Simulation summary

* Pt2CuAl (space group P4/mmm), Rh substituting for Pt, 1 in 16: r2SCAN+SOC (remark: doubtful: it includes the strain energy of another functional's geometry) substitution energy 0.34 eV
* Ru4Rh5 (space group I4/mmm), palladium substituting for rhodium (Pd_Rh) (next to 8 Rh and 4 Ru), site fraction 1/15: r2SCAN+rVV10 substitution energy 0.22 eV
* Ga2Si2O7 (space group P21/c), Al substituting for Ga, 1 in 8: HSE06 substitution energy -2.92 eV
* delta-MoN (space group P63mc), Re substituting for Mo (site 1 of 2), 1 in 16: r2SCAN-L substitution energy 1.46 eV
* Sn3PO4F3 (space group P1), hydrogen substituting for oxygen (H_O) (1-fold site), site fraction 1/12: PBEsol substitution energy 5.04 eV
* hexagonal yttrium disilicide, lithium substituting for silicon (Li_Si), site fraction 1/16: PBEsol substitution energy -0.88 eV
* Na2H4NiSe2O10 (space group P-1), chlorine substituting for oxygen (Cl_O) (site 4 of 5), site fraction 1/20: HSE06 substitution energy 1.81 eV
* Ge3SiC (space group Cm), nitrogen substituting for carbon (N_C) (next to 3 Ge and 1 Si), site fraction 1/6: HSE06 substitution energy 0.02 eV
* CdHg2S2Se (space group Cmc21), phosphorus substituting for sulfur (P_S), site fraction 1/12: MACE-MPA-0 (machine-learned potential) substitution energy 0.92 eV
* ZrPtS2Se2 (space group P-3m1), As substituting for Se, 1 in 8: OFR2 (remark: doubtful: it includes the strain energy of another functional's geometry) substitution energy 0.94 eV
* Al6C3N2 (space group R-3m), silicon substituting for carbon (Si_C) (4-fold site), site fraction 1/12: GAM substitution energy 3.20 eV
* La3NiAl5 (space group P31m), germanium substituting for aluminum (Ge_Al) (9-fold site), site fraction 1/15: r²SCAN substitution energy -1.09 eV
* ordered Sn0.2Ge0.2Si0.6 (space group R-3m), magnesium substituting for tin (Mg_Sn), site fraction 1/6: r2SCAN+SOC (remark: doubtful: it includes the strain energy of another functional's geometry) substitution energy 1.27 eV
* Hf4ZnN3 (space group P63/mmc), carbon substituting for nitrogen (C_N) (site 2 of 2), site fraction 1/18: PET-MAD-S 1.6 (machine-learned potential) substitution energy 1.14 eV
* Sr2CuO2ClBr (space group I4mm), potassium substituting for strontium (K_Sr) (site 1 of 2), site fraction 1/10: r2SCAN+SOC substitution energy 3.34 eV
* NbSnS3Se (space group P3m1), nitrogen substituting for sulfur (N_S) (site 6 of 6), site fraction 1/18: rVV10 substitution energy 0.99 eV
* In3Ga3B2As8 (space group Pm), magnesium substituting for indium (Mg_In) (site 1 of 3), site fraction 1/6: r2SCAN+D3(BJ)-ATM (remark: doubtful) substitution energy -0.27 eV
* A15 Ti3Ir, tungsten substituting for titanium (W_Ti), site fraction 1/24: r²SCAN substitution energy 0.18 eV
* rocksalt zinc oxide, cadmium substituting for zinc (Cd_Zn), site fraction 1/16: vdW-DF2 (remark: doubtful: it includes the strain energy of another functional's geometry) substitution energy 0.96 eV
* strontium metasilicate (space group Pm-3m), tin substituting for silicon (Sn_Si), site fraction 1/8: HSE06 (remark: doubtful: it includes the strain energy of another functional's geometry) substitution energy 3.26 eV
* GeBi4S7 (space group Cm), antimony substituting for bismuth (Sb_Bi) (site 2 of 4), site fraction 1/12: rVV10 substitution energy 0.29 eV
* hexagonal tungsten carbide (space group P-6m2), cadmium substituting for tungsten (Cd_W), site fraction 1/18: r²SCAN substitution energy 6.09 eV
* SnSi2As4 (space group P-42m), bismuth substituting for tin (Bi_Sn), site fraction 1/4: r²SCAN substitution energy 0.97 eV
* MoNi2Si2 (space group P4/mbm), antimony substituting for silicon (Sb_Si), site fraction 1/12: PBEsol substitution energy 2.57 eV